Cs2Au2Bi (space group P-3m1); r²SCANh; energy of formation -0.45 eV/atom
Ti5W3In2 (space group P4/mmm); r²SCAN; energy of formation -0.17 eV/atom
Mg3MoN4 (space group P1); HSE06; calculated least direct gap 2.47 eV
Ag2HgGeTe4 (space group I-42m); r²SCAN+D4; shear modulus 14 GPa; Young's modulus 37 GPa
ReCoCu2AuGe (space group Cm); r²SCAN; energy of formation 0.02 eV/atom
Sr2In3N2 (space group I4/mmm); r²SCAN; energy of formation -0.30 eV/atom
SrRu2Te5 (space group I4/mcm); r²SCAN; density 5.44 g/cm³; energy above competing phases 366 meV/atom; cohesive energy 3.66 eV/atom; states at Fermi level 0.13 per eV per atom
Nb2SeS2 (space group C2221); r²SCAN+rVV10; net moment 0.00 μB/atom
ZrNiAsH (space group P-6m2); PBEsol+DMFT at 600 K with a fixed double counting; magnetic ions' share of the states at the poorer edge of the gap by DMFT, taken as 0 if there is no gap or a wide band sets it 0.00 %
La2Ge2VN5 (space group P-1); r²SCAN; largest atomic moment 1.20 μB; magnetisation 0.00 T; lead of parallel spins over the best other order -48 meV per magnetic atom
ScZr4Ti3Fe16 (space group P-43m); r²SCAN; largest atomic moment 2.52 μB; magnetisation 0.93 T; size of the spin polarisation at Fermi level 2 %
NaMnOF2 (space group Cmcm); r²SCAN+U; shear modulus 40 GPa; Young's modulus 103 GPa
ErCoO3 (space group Pnma); HSE06 (remark: 4f levels left out); calculated band gap 3.22 eV
Nb2Fe3Si (space group P63/mmc); r²SCAN; largest atomic moment 2.29 μB; magnetisation 0.00 T; size of the spin polarisation at Fermi level 0.00 %; lead of parallel spins over the best other order -23 meV per magnetic atom
Li6MnV2O6 (space group P-3m1); r²SCAN+U; bulk modulus 121 GPa
Ga2TaO5 (space group Pnnm); r²SCAN; energy of formation -2.31 eV/atom
BiNi2AlO6 (space group Pbcm); r²SCAN+U+rVV10; volume 10.1 Å³/atom
ZrCr2 (space group I41/amd); r²SCAN; net moment 0.00 μB/atom
TiNb2O4 (space group Cm); r²SCAN+U; volume 12.0 Å³/atom
ZnNbN (space group P3m1), no spin; r²SCAN; density 7.55 g/cm³; cohesive energy 4.98 eV/atom; states at Fermi level 0.252 per eV per atom
Ba3SeO6 (space group R-3); derived from diffusion Monte Carlo on cohesion (with LDA's fixed nodes) and from the RPA on formation and cohesion (on r²SCAN's orbitals); shortfall of the RPA's cohesive energy 0.13 eV per atom
Fe3Ni17Ge4 (space group P-62m); r²SCAN; largest atomic moment 3.02 μB; magnetisation 0.68 T; size of the spin polarisation at Fermi level 52 %; lead of parallel spins over the best other order 12 meV per magnetic atom
Cu3SiO5 (space group Cmc21); r²SCAN; volume 12.0 Å³/atom
BiRuF7 (space group P-1); r²SCAN+rVV10; net moment 0.00 μB/atom
AlSnF7 (space group Imma); r²SCAN; energy of formation -3.15 eV/atom
Li2Co2Rh2Ga5 (space group Cmcm); r²SCAN (remark: the magnetic order is undecided); net moment 0.29 μB/atom
Bi2FeO5 (space group P4212); r²SCAN+U; volume 13.0 Å³/atom
AuO (space group Pbam); the learned potential PET-MAD, at its own relaxed structure and not DFT's; volume in a learned potential, at its own relaxed structure 16.91 Å³ per atom; formation energy in a learned potential, at its own relaxed structures -0.066 eV per atom; energy above rivals in a learned potential, at its own relaxed structures 57 meV per atom
ZrRu2O7 (space group P21); r²SCAN+rVV10; net moment 0.00 μB/atom
BaLa4Si3O13 (space group P63); r²SCAN; volume 14.5 Å³/atom
Ac2NiMnO6 (space group Fm-3m); r²SCAN+U; net moment 0.50 μB/atom
YFeSi (space group Pnma); PBEsol; volume 16.1 Å³/atom